Computed values

formula & symmetry & case & theory & remark & magnetic moment [Bohr magnetons per atom] & observed \\
\hline
VCo2Si & Fm-3m & (110) surface, 8.0 Å film & RPBE & - & 0.29 & - \\
HfVTe4 & P2/m & 2D form, 1 layer & vdW-DF-cx & - & 0.24 & - \\
NiPt & C2/m & - & GGA-PBE & - & 0.53 & NiPt (disordered, Fm-3m): saturation moment per atom 0.25 μB (disordered, vibrating sample magnetometer) \\
(111)-oriented Be3Mn surface & Pm-3m & 7.4 Å film & DFT-LDA & - & 0.00 & - \\
Fe2Ni & I4/mmm & (110) surface, 7.0 Å film & GGA-PBE & - & 2.02 & - \\
(110)-oriented Mn2CoNi surface & P4/mmm & 6.1 Å film & GGA-PBEsol & - & 2.08 & - \\
Ti2CrN3 & Immm & (001) surface, 8.8 Å film & r²SCAN & - & 0.40 & - \\
Fe2CoNi & P4/mmm & (110) surface, 8.1 Å film & r²SCAN & doubtful: the cells may differ in a second way, such as a distortion that only some of them made, so their differences needn't come from the stated change & 2.06 & - \\
(111)-oriented L12 Fe3Pt surface & Pm-3m & 6.4 Å film & GGA-PBEsol & - & 2.21 & - \\
TaVTi2O8 & Immm & - & r²SCAN & - & 0.17 & - \\
(111)-oriented L12 Fe3Ni surface & - & 6.2 Å film & GGA-PBEsol & - & 2.20 & - \\
Na2CuF4 & P2_1/c & - & r²SCAN & - & 0.14 & - \\
B2 CoFe & Pm-3m & - & PW91 & - & 2.25 & saturation moment per atom 2.5 μB (0 K) \\
ordered FeS0.5Te0.5 & P2_1/m & 2D form, 1 layer & PBE+D3(BJ) & doubtful & 0.25 & - \\
(010)-oriented PtNiCu2 surface & C2/m & 7.9 Å film & optB88-vdW & - & 0.10 & - \\
MgFeF4 & - & (100) surface slab, about 10 Å thick ({110} on the underlying tetragonal axes), with Cl for the outermost F & GGA-PBEsol & - & 0.67 & - \\
CrTaO4 (chromium(III) tantalate) & Cmmm & (010) facet, 13.1 Å film & GGA-PBE & - & 0.50 & - \\
MnSb (manganese monoantimonide) & - & (10-10) surface slab, about 10 Å thick, with Bi for the outermost Sb & r²SCAN & - & 1.77 & - \\
La2Co3 & Cmce & (110) surface, 4.3 Å film & GGA-PBEsol & - & 0.50 & - \\
(0001)-oriented hexagonal gadolinium sesquioxide surface & - & 17.5 Å film & r²SCAN & - & 2.80 & - \\
CoNiO4 & P2/m & - & PBE+D3(BJ) & - & 0.17 & - \\
TiAl5 & P-62m & - & GGA-PBE & - & 0.33 & - \\
(010)-oriented Ni2AuAg surface & C2/m & 6.9 Å film & GGA-PBE & - & 0.27 & - \\
NiIr3 & Pm-3m & - & GGA-PBE & - & 0.32 & - \\
(110)-oriented L21 Co2FeGe surface & - & 4.0 Å film & DFT-LDA & - & 1.23 & - \\
(110)-oriented Fe2CoPd surface & P4/mmm & 7.6 Å film & GGA-PBEsol & - & 1.98 & - \\
TaMn & Cmmm & - & GGA-PBE & - & 0.28 & - \\
CoPt & - & (11-20) film, about 8 Å thick ({110} on the underlying cubic axes) & vdW-DF-cx & - & 1.13 & - \\
(110)-oriented VAu4 surface & I4/m & 4.6 Å film & GGA-PBEsol & - & 0.49 & - \\
(001)-oriented CrGeTe2 surface & Pnnm & 6.1 Å film & GGA-PBEsol & - & 1.01 & - \\
(11-20)-oriented CuCrAsBr surface & R3m & 3.7 Å film & GGA-PBE & - & 0.75 & - \\
(110)-oriented L10 iron palladium surface & P4/mmm & 3.8 Å film & GGA-PBE & - & 1.73 & - \\